First-principles data

crystal & space group & case & functional & remark & result \\
\hline
Si(OH)3-N(SiH3)2 + H2SO4 reaction in water (Si–N bond breaking, silicon nitride cluster model) & - & 3 further explicit waters, etchant at 1 mol/L, its parts already together, associative path & r2SCAN-D4/SMD//B3LYP-D4 & this method missed its lab check; ωB97M-V's Si-N barriers are far below those from measured etch rates & overall free-energy barrier ΔG‡ (25 °C, largest climb from the reactants or any earlier minimum) 45.8 kJ/mol; log₁₀(k_TST/s⁻¹) per bond (25 °C, [preassociated etchant] = 1 M) 4.8 \\
half-Heusler MgNiSb & No. 216 & - & r2SCAN + spin-orbit coupling & not checked against measurements & ballistic conductance per unit area across the (001) plane 0.687 ×10¹⁵ S/m²; ballistic conductance per unit area across the (110) plane 0.682 ×10¹⁵ S/m²; ballistic conductance per unit area across the (111) plane 0.725 ×10¹⁵ S/m²; orientation-averaged ballistic conductance per unit area 0.699 ×10¹⁵ S/m² \\
InGaZnO4 (amorphous, low density, 4.75 g/cm³) & - & In atom (neighbours O at 2.10, 2.11, 2.14, 2.21 and 2.38 Å; nearest metal Zn at 2.75 Å; 5.88 Å from the defect) at an O vacancy holding one H (charge 0; as H on metal; the missing O was bonded to 2 In and 1 Ga; nearest metals Ga at 1.6 Å, In at 2.3 Å, In at 3.2 Å, Ga at 3.3 Å and In at 3.6 Å) & LAK on r2SCAN geometries & a learned potential made the glass; this form is never the stable one in HSE06 & s-projected atomic spin population (PAW sphere) 0.003 electrons; np↑ − np↓ within the atomic PAW sphere 0.003 electrons; d-orbital spin population in the atom's PAW sphere 0.001 electrons \\
bare Ru(0001) & - & reaction [C4H9S]* + HfCl4 → Cl* + [C4H9S]HfCl3 at a full inhibitor layer of butanethiol (bound by BuSH → C4H9S* + ½ H2; 5.7 per nm²), 1.57 nm² cell, gas at 10 Pa & transition-state theory on optB88-vdW//r2SCAN+rVV10 & not checked against measurements; from a constrained structure, not a true saddle; the top may be a constrained point on the way into the layer; with estimated vibrations & Arrhenius activation energy at 250 °C, relative to the adsorbed state 2.41 eV; base-10 logarithm of the unimolecular rate constant from the adsorbed state in s⁻¹ at 250 °C -10.3; log10 of the reaction probability at 250 °C -23.3 \\
amorphous InGaZnO_x (In/Ga/Zn molar ratio 4/2/3) & - & In atom (neighbours O at 2.05, 2.11, 2.12, 2.19 and 2.28 Å; nearest metal In at 3.06 Å; 4.38 Å from the defect) at an O vacancy (charge +1; the missing O was bonded to 1 In and 2 Ga; nearest metals Ga at 1.8 Å, In at 1.9 Å, Ga at 2.9 Å, In at 3.0 Å and Zn at 3.3 Å) & DFT-r2SCAN & a learned potential made the glass; this form is never the stable one in HSE06 & s-projected atomic spin population (PAW sphere) 0.003 electrons; np↑ − np↓ within the atomic PAW sphere 0.002 electrons; d-orbital spin population in the atom's PAW sphere 0.001 electrons \\
Si0.75Ge0.25(001) channel strained to Si with HfO2/SiO2 as gate dielectric & - & O atom (bonded to 4 Hf at 2.11 to 2.32 Å; 1.9 Å into the amorphous HfO2 from the SiO2/HfO2 interface nearest the channel's upper face) in a stack & PBEsol ΔSCF on HSE06 geometries & atoms' shifts narrowly missed their lab check; one small model of the interface; the alloy is an ordered stand-in; a final state kept from drawing electrons into an empty level; includes this model's interface dipole & O 1s XPS chemical shift referenced to the mean line in the interior of the amorphous SiO2 above the channel -1.15 eV; initial-state component of the O 1s binding-energy shift, referenced to the average peak position inside the a-SiO2 on the channel's top surface 0.06 eV; final-state contribution to the O 1s core-level shift relative to the mean line inside the amorphous SiO2 on the upper face of the channel -1.21 eV \\
the aqueous oxidation of the Ge-Si bond of Ge(SiH3)(OH)2-SiH3 (a cluster model of SiGe) by HO2⁻ & - & 6 further explicit waters, etchant at 1 mol/L, multistep oxidation & ωB97M-V/SMD//B3LYP-D4 & this method missed its lab check; ωB97M-V's barriers for Ge and SiGe are far above those from measured etch rates & overall free-energy barrier ΔG‡ (25 °C, largest climb from the reactants or any earlier minimum) 20.0 kJ/mol; lg(k/s⁻¹) per bond from Eyring theory at 25 °C and c(etchant) = 1 mol/L 9.3; log10 of the bimolecular Eyring rate constant per bond (L mol⁻¹ s⁻¹, 25 °C, dilute limit) 9.3 \\
the aqueous oxidation of the Ga-As bond of Ga(OH)2(H2O)-AsH2 (a cluster model of GaAs) by HO2⁻ & - & 3 further explicit waters, etchant at 1 mol/L, multistep oxidation & LC-ωPBE-D3(BJ)/SMD//B3LYP-D4 & this method missed its lab check; includes the metal's uptake of water; the metal may hold too few waters & relative Gibbs energy of the post-reaction complex (25 °C, separated reactants as zero) -357.3 kJ/mol \\